{"formula": "tetragonal Li10SiP2Se12", "sg": "P42mc", "case": "uniaxially strained by +1% along [100], zero transverse strain", "xc": "HSE06", "calculated smallest direct gap [eV]": 2.576, "energy relative to the unstrained cell [meV/atom]": 0.254, "uniaxial stress, positive in tension [GPa]": 0.359}
{"formula": "RbPb2F5", "sg": "I4/mmm", "xc": "DD-r2SCANH", "calculated smallest direct gap [eV]": 6.463}
{"formula": "cubic RbKZnSe", "sg": "F-43m", "case": "using the RbKZnTe cell parameters", "xc": "HSE06", "calculated smallest direct gap [eV]": 2.255}
{"formula": "rhombohedral AlGa4NP4", "sg": "R3m", "xc": "HSE06", "calculated smallest direct gap [eV]": 0.918, "hole mass (harmonic mean over directions) [m_e]": 0.271}
{"formula": "trigonal In7GaSe4S4", "sg": "P3m1", "case": "ε_biax = +1.5% in the (0001) plane", "xc": "evGW0@r2SCAN", "calculated smallest direct gap [eV]": 1.258}
{"formula": "orthorhombic In4AlP4Sb", "sg": "Imm2", "case": "ε_biax = +3% in the (001) plane", "xc": "HSE06", "calculated smallest direct gap [eV]": 0.981, "median energy of the optical transitions [eV]": 4.449}
{"formula": "rhombohedral BaGa2B2S7", "sg": "R32", "xc": "TM", "calculated smallest direct gap [eV]": 1.975}
{"formula": "monoclinic B5N3As2", "sg": "Cm", "xc": "HSE06", "calculated smallest direct gap [eV]": 1.050}
{"formula": "triclinic C7H6ClNO2", "sg": "P-1", "case": "pressurized to 4.5 GPa", "xc": "TASK", "calculated smallest direct gap [eV]": 3.951}
{"formula": "trigonal Ga5Al3Se5S3", "sg": "P3m1", "case": "pressurized to 3 GPa", "xc": "rev-vdW-DF2", "calculated smallest direct gap [eV]": 1.282}
{"formula": "cubic LiLuPtGe", "sg": "F-43m", "xc": "HSE06", "calculated smallest direct gap [eV]": 0.977, "hole mass (harmonic mean over directions) [m_e]": 0.189}
{"formula": "triclinic C8H10N2O6", "sg": "P1", "xc": "SOGGA", "calculated smallest direct gap [eV]": 2.752}